Calculated properties

According to r²SCAN+D3(BJ), C14H10N4Se4 (P-1) (external pressure of 1 GPa) has an average volume per atom of 10.7 A^3/atom.
At the MVS level, WV4 (I4/m) (+2% biaxial strain parallel to (001)) shows a DOS near EF (about ±0.2 eV) of 1.320 states/eV per atom.